Calculated properties

When tetragonal Ni9PdMn2 (space group P4/mmm, no. 123) is calculated with SevenNet-l3i5 (machine-learned potential), the formation energy from the elements is -0.05 eV atom⁻¹.

We ran HISS on the (100) surface of K3H2F (space group Immm) (7.7 Å film) and found that its computed band gap is 3.84 eV.

We ran PET-OMat-S (machine-learned potential) on the point defect V_Zr^{0} (15-fold site) in orthorhombic InZr3N (space group Cmcm, no. 63) (30-atom supercell, referenced to the pure elements) and found that its ΔE_f is 2.84 eV.

When tetragonal Sn2La4O(100) surface (space group I4/mmm, no. 139) (12.1 Å thin film) is calculated with r²SCAN+D3(BJ)-ATM, the work function Φ is 2.81 eV.

We ran HSE06 hybrid DFT on the point defect V_In^{0} (site 2 of 2) in trigonal GaIn2N3 (space group P31m, no. 157) (36-atom supercell, referenced to the pure elements) (remark: doubtful: it includes the strain energy of another functional's geometry) and found that its ΔE_f is 6.09 eV.

We ran GGA-PBEsol on hexagonal CrZrGe(10-10) surface (space group P-62m, no. 189) (17.5 Å thin film) and found that its density of electronic states g(E) within roughly 0.2 eV on either side of the Fermi level is 0.621 states/eV per atom, its spin polarization near E_F is 7.90 % and its maximum spin magnetic moment on a single atom is 2.461 μ_B.

We ran GGA-PBEsol on Au2Zn2In (space group I4/mmm) and found that its density of electronic states g(E) within roughly 0.2 eV on either side of the Fermi level is 0.319 states/eV per atom, its elastic tensor component C11 is 86.46 GPa, its elastic tensor component C12 is 90.72 GPa, its elastic tensor component C13 is 82.30 GPa, its elastic tensor component C33 is 206.2 GPa and its elastic tensor component C44 is 13.02 GPa.

We ran r2SCAN meta-GGA on tetragonal ZrCaP(100) surface (space group P4/nmm, no. 129) (6.2 Å thin film) and found that its work function Φ is 3.49 eV.

We ran r2SCAN meta-GGA on the point defect W_Ti^{0} in tetragonal W2Ti (space group I4/mmm, no. 139) (27-atom cell, W-rich growth conditions) and found that its ΔE_f is -0.41 eV.

We ran EAM (force field) on orthorhombic Ag3Au2 (space group Immm, no. 71) and found that its arithmetic mean of the Voigt and Reuss shear moduli is 34.30 GPa, its polycrystalline Young's modulus (Hill) is 94.32 GPa, its Poisson's ratio (Hill) is 0.375, its v_L (polycrystal) is 3.475 km/s, its v_t (polycrystal) is 1.554 km/s and its θ_D^el is 203.9 K.

We ran HSE03+SOC on tetragonal AlAu(101) surface (space group I4/mcm, no. 140) (10.5 Å thin film) and found that its work function Φ is 4.15 eV.

When tetragonal CuPd7P2 (space group I4/mmm, no. 139) is calculated with PET-MAD-S 1.6 (machine-learned potential), the lowest zone-center optical phonon frequency (negative if imaginary) is 57.18 cm⁻¹.

When the point defect V_Ag^{0} in orthorhombic Ag2K3F7 (space group Ccce, no. 68) (supercell of 24 atoms) is calculated with vdW-DF-cx, the density of electronic states g(E) within roughly 0.4 eV on either side of the Fermi level is 0.478 states/eV per atom.

We ran HSE06 hybrid DFT on Pb substituting for Si (site 3 of 3) in Mg9Si5 (space group P63/m) (1 in 10) and found that its density of electronic states g(E) within roughly 0.4 eV on either side of the Fermi level is 0.066 states/eV per atom.

When orthorhombic Pd6Sc3LuY2 (space group Immm, no. 71) is calculated with optB88-vdW, the density of electronic states g(E) within roughly 0.4 eV on either side of the Fermi level is 0.695 states/eV per atom.

When the point defect Sn_i^{0} in orthorhombic SnCdK2 (space group Cmcm, no. 63) (supercell of 32 atoms) is calculated with r²SCAN+D3(BJ)-ATM, the total magnetic moment per cell is 0.000 μ_B and the maximum spin magnetic moment on a single atom is 0.000 μ_B.